Computed values

Q: What does vdW-DF give for the (100) YBO$_2$Se surface (Cmc2$_1$, no. 36) (t$_{film}$ = 8.4 Å)?
A: The electron affinity χ is 2.50 eV.

Q: What does PBEsol give for the (110) Nb$_4$Ru surface (C2/m, no. 12) (t$_{film}$ = 12.7 Å)?
A: The γ$_{surf}$ is 2.80 J m⁻².

Q: What does r2SCAN+SOC give for Sc-site Ta (TaSc) (15-fold site) in Sc$_2$Ni$_{12}$P$_7$ (P-6, no. 174) (substitution level 1/4)?
A: The DOS near E$_F$ (about ±0.4 eV) is 0.487 states/eV per atom.

Task: estimate the r2SCAN result for BaCaPb (Pnma).
Answer: atomic volume 38.9 Å³/atom

Task: estimate the HSE06 result for a neutral Ni-on-Ge antisite (NiGe) in InNiGe (F-43m, no. 216) (relative to the pure elements, supercell of 24 atoms) (remark: doubtful: it includes the strain energy of another functional's geometry).
Answer: defect formation enthalpy ΔH$_f$ 1.06 eV

Q: What does r2SCAN give for ordered CdS$_{0.25}$Se$_{0.5}$Te$_{0.25}$ (Amm2, no. 38)?
A: The a-axis length is 4.366 Å, the cell length b is 8.745 Å and the c-axis lattice parameter is 12.35 Å.

Q: What does PBEsol give for ordered Nb$_2$WSi$_{0.5}$Ge$_{1.5}$ (Amm2, no. 38)?
A: The DOS near E$_F$ (about ±0.4 eV) is 0.607 states/eV per atom, the Hill shear modulus is 111.7 GPa, the polycrystalline Young's modulus (Hill) is 285.3 GPa, the max. Γ phonon freq. (computed cell) is 415.4 cm-1, the ΔE$_{mix}$ vs. P4/mbm Nb$_2$WSi$_2$ and P4/mbm Nb$_2$WGe$_2$ is -0.026 meV/atom and the Voigt-Reuss-Hill Poisson ratio ν$_{VRH}$ is 0.277.

Q: What does PBEsol give for the (11-20) Ti$_4$GaC$_2$Se surface (P-6m2, no. 187) (t$_{film}$ = 4.7 Å)?
A: The DOS near E$_F$ (about ±0.2 eV) is 0.766 states/eV per atom.